DFT results

Compound & System & Theory & Remark & E_surf (mean of both faces) [J/m²] & Relative energy ΔE referenced to monoclinic P21/c bulk [meV per cation] & abs(E_vac(top face) − E_vac(bottom face)) [eV] \\
\hline
freestanding (001)-oriented monoclinic ZrO2 (P21/c) thin film with a thickness of 6 cation layers & 1×2 in-plane supercell, unpassivated & r²SCAN+rVV10 & not checked against measurements & 1.8 & 490.4 & 0.00 \\